Computed values

Within optB86b-vdW on r²SCAN geometries, Mn diffusing by the vacancy mechanism in TiSi₂ in Cmcm (Ti-site substitution plus Ti vacancy, a < c < b cell convention) (remark: the same calculation in r2SCAN missed its lab check; an upper bound) is found to have an activation energy of diffusion at a fixed vacancy concentration of 4.23 eV. Within ωB97X-D3(BJ) (ωB97X-V for some structures), the gas-phase protolysis Ni(acac)2 + HCOOH → Ni(HCOO)(acac) + Hacac (Hacac: acetylacetone (enol), acac: acetylacetonate) (remark: a ground state's spin is unsure) is found to have an activation entropy at 298 K and 1 bar (from separated reactants, triplet path) of -181.0 J/(mol K) and a zero-point contribution to the activation enthalpy (from separated reactants, triplet path) of -2.8 kJ/mol. Within PBEsol ΔSCF on r²SCAN+rVV10 geometries, a C atom (bonded to 3 H and Hf, and to 3 Mo of the surface) of intact adsorbed Hf(MeCp)2Me(OMe) on clean (110) surface of molybdenum (surface coverage 0.65 nm⁻²) (remark: its lab check passed, but had no case like this; partly dissociated, with a bond stretched by over 18%; at best metastable, as a reacted form is lower) is found to have a core-level C 1s binding energy (from the Fermi level, calibrated to one measured line) of 285.03 eV. a short-circuited Ru(0001)/ZrO₂(111)/Ru(0001) capacitor with a polar Pca2_1 film (6 cation planes thick, hcp Ru strained to fit the film, abrupt single-domain model, polarization counted from cubic fluorite, with 1 O removed for each outermost cation at its top interface, polarized away from the top interface, at the interface that the polarization points toward) was studied in r²SCAN+rVV10 (remark: not checked against measurements), where its areal density of contacts from the film's O to the electrode's Ru equals 6.6 per nm², its shortest length of contacts from the film's O to the electrode's Ru equals 2.03 Å, its mean length of contacts from the film's O to the electrode's Ru equals 2.08 Å, its areal density of contacts from the film's Zr to the electrode's Ru equals 30.6 per nm², its shortest length of contacts from the film's Zr to the electrode's Ru equals 2.95 Å and its mean length of contacts from the film's Zr to the electrode's Ru equals 3.34 Å. gaseous HfCl3(NH2) (name: amidotrichlorohafnium) was studied in binary-encounter-Bethe (BEB) theory on G0W0 levels//ωB97X-D3(BJ) (remark: not checked against measurements), where its total electron-impact ionization cross section at 100 eV equals 16.3 Å², its total electron-impact ionization cross section at 200 eV equals 12.7 Å², its total electron-impact ionization cross section at 500 eV equals 7.34 Å² and its total electron-impact ionization cross section at 1000 eV equals 4.42 Å². Within LDA, the polar Pca2₁ phase of ZrO₂ with 3.12 cat.% V and N on 1.56% of anion sites (fully relaxed, one Zr₃₁VO₆₃N special quasirandom structure (SQS), single-domain, x_1 along the long axis and x_3 along P, with P referenced to fluorite) (remark: not checked against measurements; functionals disagree widely) is found to have a piezoelectric constant d33 of -4.7 pm/V and a piezoelectric constant d33,f of a clamped film (along c) of -7.50 pm/V. sub-stoichiometric tetragonal ZrO₂ (P42/nmc) with 3.12% uncompensated vacancies on O sites (in-plane lattice fixed to that of the (001)-oriented polar phase under 0% biaxial strain, own lowest-energy orientation, Zr₃₂O₆₂ supercell) was studied in HSE06 on r²SCAN+rVV10 geometries (remark: not checked against measurements), where its highest filled level relative to the polar Pca21 film's (aligned at the anions) equals 0.46 eV and its lowest empty level relative to the polar Pca21 film's (aligned at the anions) equals 0.19 eV. A C atom (bonded to 3 H and Si; one of 3 alike) of intact adsorbed SiMe3(OH) on hydroxylated (1̄11) surface of monoclinic HfO₂ with 2.3 terminal and 2.3 bridging OH groups per nm² (surface coverage 0.76 nm⁻²) was studied in HSE06 ΔSCF on r²SCAN+rVV10 geometries (remark: its lab check passed, but had no case like this), where its core-level C 1s binding energy (from the vacuum level of the adsorbate-free surface, calibrated to one measured line) equals 289.43 eV. An O atom (bonded to 3 In and 1 Ga; to 2 In and 1 Ga without the defect; 3.52 Å from the defect) at interstitial H (charge -1; as a hydroxyl; nearest metals Zn at 2.6 Å, Zn at 2.6 Å, In at 2.6 Å, In at 2.6 Å and Ga at 2.7 Å) in amorphous In-Ga-Zn oxide (In:Ga:Zn = 5:1:3) was studied in LAK on r²SCAN geometries (remark: such values missed their lab check; a learned potential made the glass; metals trap two of the electrons, and in HSE06 such forms are almost never as stable as charge +1; includes a lasting rearrangement of the glass; the sign means little, as η is near 1), where its quadrupole coupling C_Q of ¹⁷O equals -2.79 MHz. Within PBEsol with a finer k-mesh on r²SCAN+rVV10 geometries, a short-circuited Ru(0001)/Hf₀.₅Zr₀.₅O₂(111)/Ru(0001) capacitor with a polar Pca2_1 film (6 cation planes thick, ordered alloy, hcp Ru strained to fit the film, abrupt single-domain model, polarization relative to cubic fluorite, Mo replacing the metal in the top electrode's first plane, P pointing away from the top interface) (remark: the same calculation in HSE06 missed its lab check) is found to have an electron barrier (interface that the polarization points away from) of 0.98 eV, an electron barrier (interface that the polarization points toward) of 1.76 eV, a hole barrier (interface that the polarization points away from) of 3.05 eV and a hole barrier (interface that the polarization points toward) of 2.27 eV. Off-center N_Ni paired with off-center O_Ni in NiSi in Pnma (MnP-type structure, 96-site supercell, pair separation 4.03 Å (ideal site separation 2.69 Å), no shared host neighbours, N coordinated by 3 Si and 1 Ni, O by 3 Si) was studied in r2SCAN, where its shortest O-Si distance equals 1.73 Å and its displacement of O off the lattice site equals 1.16 Å. An O atom (bonded to 4 In; 3.24 Å from the defect) at an O vacancy holding one H (charge -1; as H on metal; the missing O was bonded to 3 In and 1 Ga; nearest metals Ga at 1.7 Å, In at 1.9 Å, In at 2.4 Å, In at 2.5 Å and In at 3.6 Å) in a-In-Ga-O (cation ratio In:Ga = 3:1) was studied in LAK on r²SCAN geometries (remark: such values missed their lab check; a learned potential made the glass; it may ionize in a larger cell; metals trap two of the electrons, and in HSE06 such forms are almost never as stable as charge +1), where its quadrupole coupling C_Q of ¹⁷O equals -2.05 MHz. Within r²SCAN+rVV10, a C atom (in CH3S; bonded to 3 H and S) of reacted MeSH (split into CH3S (on Zr) and H (on O)) on clean (1̄11)-oriented monoclinic ZrO₂ surface (surface coverage 0.75 nm⁻²) (remark: other products may be lower) is found to have a shortest bond length C-H of 1.09 Å, a longest bond length C-H of 1.10 Å, a bond length C-S of 1.82 Å and a height above the adsorbate-free surface's top heavy atom of 1.9 Å. Within r2SCAN, near-interface O vacancy in HfSiO₄/Si(001) (d = 7.1 Å into a-HfSiO₄ from interface #1, Si(001) (upper face)/HfSiO₄, site CN = 2 (Hf) + 1 (Si)) (remark: one site in one model; a nearby site is lower; a lower state of another sort isn't counted; not converged with the cell's size; a lower structure may be missing; the same calculation in HSE06 missed its lab check) is found to have an effective correlation energy U (charge +1) of -1.64 eV. Within TASK, In interstitial near the amorphous HfO₂/amorphous InGaZn₄O₇ interface (6.0 Å into the amorphous HfO2 from interface 1, bonded to 6 O at charge +3, bonded to 1 Hf + 3 O at charge +1) (remark: one site in one model; not converged with the cell's size; the same calculation in HSE06 missed its lab check) is found to have an effective correlation energy U (charge +2) of -0.95 eV. Cleavage fracture on (100) planes in NiGa in Pm3̄m (interlayer spacing 1.44 Å at the cut, Ga termination on one face and Ni on the other) was studied in r2SCAN (remark: r2SCAN probably overstates the clean faces' magnetism), where its traction (at a rigid opening of 0.15 Å) equals 11.7 GPa, its traction (at a rigid opening of 0.3 Å) equals 18.3 GPa, its traction (at a rigid opening of 0.45 Å) equals 22.3 GPa, its traction (at a rigid opening of 0.6 Å) equals 24.0 GPa, its traction (at a rigid opening of 0.65 Å) equals 24.1 GPa and its traction (at a rigid opening of 0.8 Å) equals 23.6 GPa. Within RPBE on r²SCAN geometries, W diffusing by the vacancy mechanism in ScAl in Pm3̄m (initial W substitution on the Sc sublattice with an Sc vacancy, most stable pair places W on an Al site, chemical-potential bounds set by the pure elements or zero vacancy formation energy, no other compounds considered) (remark: the same calculation in r2SCAN missed its lab check; diffusion in real samples may be far faster) is found to have an activation energy of diffusion with equilibrium vacancies (Sc-rich) of 2.17 eV and an activation energy of diffusion with equilibrium vacancies (Al-rich) of 1.30 eV. Within PBEsol (partly with r²SCAN force constants) + T-matrix and Boltzmann transport, Mo substituting for Si (MoSi) in 4H-SiC in P6₃mc (4H, Si(k) site, charge state +1, 1 unpaired electron, free-carrier scattering neglected, defect concentration 1×10²⁰ cm⁻³) (remark: the same calculation in r2SCAN missed its lab check on dopants that give free carriers; the defect's scattering is probably a little low; leaves out scattering by the defect's spin or reorientation; rough, as its electronic state depends on the k-points; the force constants are rough; sensitive to a small gap between the defect's levels) is found to have a mean phonon-defect scattering rate (2 THz) of 1.2 ns⁻¹, a mean phonon-defect scattering rate (3 THz) of 22 ns⁻¹, a mean phonon-defect scattering rate (4 THz) of 240 ns⁻¹, a mean phonon-defect scattering rate (6 THz) of 160 ns⁻¹, a mean phonon-defect scattering rate (8 THz) of 110 ns⁻¹ and a mean phonon-defect scattering rate (12 THz) of 86 ns⁻¹. the transition state of the gas-phase ligand exchange SiH(N(CH3)2)3 + Zn(C2H5)2 → Si(CH2CH3)(N(CH3)2)3 + ZnH(C2H5) (singlet-state reaction) was studied in ωB97X-D3(BJ), where its Zn-H distance (forming bond) equals 1.95 Å and its Zn-H Mayer bond order (forming bond) equals 0.26. H2 adsorbed on Ru(0001) precovered with 5.9 CO per nm² (1.02 nm² cell) was studied in rev-vdW-DF2 (remark: this method missed its lab check on clean surfaces), where its adsorption energy (negative if bound) equals -0.51 eV. Within RPBE//r²SCAN+rVV10, the reaction Pb(HCOO)2* → Pb vacancy + Pb(HCOO)2(g) at a top Pb atom (originally bonded to 7 F) on (111) face of β-PbF₂ (surface unit cell of 1.35 nm²) (remark: not checked against measurements; may include a rearrangement of the surface; the vacancy's form may be peculiar to r2SCAN+rVV10) is found to have a desorption energy of the etch product of 0.49 eV. Within LAK on r²SCAN geometries, InAlP₂ (P-4m2) with a substitutional Cd concentration of 3.4×10²⁰/cm³ (3.12% of Al lattice sites) (ordered alloy, neutral dopants in a periodic supercell, undoped r2SCAN lattice parameters, without SOC) (remark: not checked against measurements) is found to have a shift on doping of the lowest level into which the valence band edge splits of -0.307 eV, a spectral weight of the lowest level into which the valence band edge splits of 9 %, a shift on doping of the second-lowest level into which the valence band edge splits of 0.064 eV and a spectral weight of the second-lowest level into which the valence band edge splits of 89 %. the reaction Si(CH3)(CHCH2)* → SiCH3* + CH2CH* on Al/Cu-terminated θ-CuAl2(101) was studied in r²SCAN+rVV10//rev-vdW-DF2 (remark: not checked against measurements; the surface itself rearranges), where its reaction energy (each species adsorbed separately) equals -0.11 eV. NbN in Fm3̄m (under uniaxial compression along [100], all other stress components relaxed) was studied in r2SCAN (remark: in r2SCAN the structure is unstable, or nearly so, even before it's strained), where its volume change (at 23% compressive strain) equals -4.4 %, its volume change (at 23.5% compressive strain) equals -3.7 %, its volume change (at 24% compressive strain) equals -2.0 %, its volume change (at 24.9% compressive strain) equals 0.4 %, its volume change (at 26% compressive strain) equals 3.0 % and its volume change (at 26.5% compressive strain) equals 6.0 %.